First-principles data

non-crystalline SiO2 with 4.1 surface OH groups per square nanometer, reaction O-H* + MoOCl4 → O-MoOCl3* + HCl at a full inhibitor layer of trimethoxy(propyl)silane (bound by Si(nPr)(OMe)3 + H* → SiC5H13O2* + CH4O; 2.8 per nm²), in-plane cell area 1.45 nm²; r2SCAN+rVV10 (remark: one patch of a glass that a learned potential made; the slab has a lower form); Bader charge of the reacting O atom at the transition state: -1.40 e; Bader charge of the reacting H atom at the transition state: 0.46 e; Bader charge of the reacting Mo atom at the transition state: 2.46 e; Bader charge of the reacting Cl atom at the transition state: -0.35 e
Si(111) terminated with one F per outermost Si atom, etch step (*Si)3Si• + CH3Cl(g) → (*Si)3SiCl + CH3(g) (the dangling bond taking Cl from CH3Cl), 1.15 nm² slab cell; HSE06-D3(BJ)//r2SCAN+rVV10 with a CCSD(T) cluster correction (remark: not checked against measurements); adsorption energy before reaction (negative if bound): -0.30 eV; reaction energy from the separated reactants to the separated products: -0.47 eV; reaction energy before product desorption, relative to the separated reactants: -0.57 eV; energy to desorb the gaseous product: 0.09 eV
amorphous HfO2 (6.7 OH/nm²) after the reaction Ru(dmbd)(CO)3 → Ru(dmbd)(CO)2* + CO, reaction Ru(dmbd)(CO)2* + H2 → Ru(dmbd)(CO)2(H2) (which leaves the surface), in-plane cell area 1.19 nm²; HSE06-D3(BJ)//r2SCAN+rVV10 (remark: not checked against measurements; one patch of a glass that a learned potential made; the precursor's own reaction is doubtful; the reference surface relaxed to a lower form); adsorbed-product state energy with respect to the isolated reactants: -0.30 eV; reaction energy from the separated reactants to the separated products: 0.93 eV; ΔE_des (gaseous product): 1.23 eV
amorphous indium gallium zinc oxide with an atomic ratio of In:Ga:Zn = 1:1:2, Ga atom (bonded to 4 O at 1.85 to 1.90 Å), melt-quench model no. 6, without defects; DFT-r2SCAN (remark: such values missed their lab check; a learned potential made the glass); gallium-71 quadrupolar coupling C_Q: 31.6 MHz; electric field gradient asymmetry parameter: 0.29
reactant complex of the gas-phase ligand exchange Pt(MeCp)(CH3)3 + AlH(CH3)2 → PtH(MeCp)(CH3)2 + Al(CH3)3, calculated as a singlet; PBE0-D3(BJ)//ωB97X-D3(BJ) (remark: not checked against measurements); H(298 K) − ΣH(free reactants, 298 K): -76.3 kJ mol⁻¹
gaseous Hguan, name: N,N'-diisopropyl-N'',N''-dimethylguanidine; r2SCAN-D4//ωB97X-D3(BJ); adiabatic ionisation energy: 6.91 eV
the gas-phase reaction BCl(OiPr)2 → B(OiPr)2 + Cl; r2SCAN-D4//PBE0-D3(BJ) (remark: not checked against measurements); bond dissociation enthalpy at 298 K: 501.9 kJ mol⁻¹
InGaZnO4 (amorphous, quench rate = 3 K/ps), O atom (bonded to 1 In, 1 Ga and 1 Zn; 3.89 Å from the defect) at interstitial H (charge +1; as a hydroxyl; nearest metals Zn at 2.4 Å, Zn at 2.5 Å, In at 2.7 Å, Ga at 2.7 Å and Zn at 2.8 Å); DFT-r2SCAN (remark: such values missed their lab check; a learned potential made the glass; includes a lasting rearrangement of the glass); NQCC C_Q for ¹⁷O: 5.11 MHz; electric field gradient asymmetry parameter: 0.34
copper dialuminide (CuAl2) (I4/mcm), interstitial Br (Br(i)) diffusion; DFT-r2SCAN (remark: not checked against measurements; the small cell strains the interstitial, raising its energy; the small cell strains the saddle, raising its energy; the whole cell distorts at a saddle, so it may depend much on the cell's size; one hop wasn't confirmed by a DFT saddle, so a barrier may be higher); classical energy barrier to three-dimensional migration (no ZPE): 2.05 eV; ZPE-corrected migration barrier for 3D diffusion: 2.04 eV
gas-phase reaction Cr(iPr-fmd)3 → Cr(iPr-fmd)2 + iPr-fmd, iPr-fmd: N,N'-diisopropylformamidinato; PBE0-D3(BJ); shortest Cr-N distance to the leaving ligand in the reactant: 2.052 angstrom; r_max(Cr–N), leaving ligand, reactant: 2.062 angstrom; total bond order to the leaving ligand (Wiberg-Mayer analysis): 0.82; q_Bader(leaving ligand) in the reactant: -0.60 e; vertical electronic dissociation energy (unrelaxed fragments): 412 kJ mol⁻¹
antipolar o-ZrO2 (100) film (Pbca, freestanding, 6 cation layers thick), 3 adsorbed H2O per face per 27 Å² surface unit cell, indices based on a 10.1 × 5.3 × 5.1 Å unit cell; r2SCAN+rVV10 (remark: not checked against measurements); avg. Bader charge of surface H2O (no cation bonds): 0.00 e
Mo(110) with one threefold-site O atom per two top-layer Mo atoms (2×1 periodicity), C atom (bonded to H, C and N; one of 2 alike) of intact adsorbed 1,3-dimethylimidazol-2-ylidene, surface coverage 0.89 nm⁻²; r2SCAN on r2SCAN+rVV10 geometries; Q_Bader of C (ground state): 0.47 e; Q_Bader of C (final state, incl. core-hole charge): -0.84 e; adsorbate's uptake of Bader electrons in response to core ionisation (overstates the charge transfer): 0.66
an adlayer of NH3 on Si/Ti-terminated Ti5Si3(0001), 1.44 nm² cell; rev-vdW-DF2 (remark: a forced packing, past saturation; the program warned about an electronic state); electron work function at a surface coverage of 6.9 nm⁻²: 2.24 eV; mean net charge per adsorbate from Bader analysis, coverage 6.9 per nm²: -0.10 e
La3V2N6 (I4/mmm), at the r2SCAN equilibrium geometry; PBEsol + Boltzmann transport with a constant relaxation time (remark: the same calculation in r2SCAN missed its lab check on Hall coefficients for a constant mean free path; so anisotropic that a polycrystal's value can lie far from the mean); ordinary low-field Hall coefficient RH for B ∥ a at 295 K (negative for electrons): -6.06 ×10⁻¹⁰ m³/C; initial slope dρ_H/dB of the ordinary Hall resistivity at 295 K for B ∥ c (negative if electron-like): -8.77 ×10⁻¹⁰ m³/C; ordinary Hall effect (OHE) coefficient averaged over orientations at 295 K (weak field, negative for electrons): -6.96 ×10⁻¹⁰ m³/C
pyrrole adsorbed on bare TiN(100), adsorbed without dissociation, 0.86/nm²; rev-vdW-DF2 (remark: the same calculation in r2SCAN+rVV10 missed its lab check); adsorption energy E_ads (negative = exothermic): -0.67 eV
the gas-phase dissociation CH4 → CH3 + H; CCSD(T)//ωB97X-D3(BJ) (remark: not checked against measurements); energy required to break the bond at T = 0 K: 4.44 eV